Computed values

We ran r2SCAN+rVV10 with HSE06 band edges on ML MoSe2 in contact with PdTe2 (remark: this method failed a lab check: a barrier's change between two contacts, against spectra) and found that its Ec − EF at the interface is 0.916 eV and its EF − Ev at the interface is 0.889 eV.

We ran DFT-r2SCAN on Cu on GaSb(110) and found that its energy per unit interface area is 0.86 J m-2.

We ran dielectric-dependent PBE0 on an a-Mg0.6Hf0.4O1.4/InP gate stack (remark: a learned potential made the glass; this method failed its lab check) and found that its theoretical insulator bandgap Eg is 6.213 eV.

We ran a dielectric-dependent hybrid + spin-orbit coupling on LaGaO3/KTaO3 on LaGaO3(001) and found that its valence band offset (LaGaO3 relative to KTaO3) is 0.126 eV, its theoretical Eg(LaGaO3) is 5.822 eV and its theoretical Eg(KTaO3) is 3.861 eV.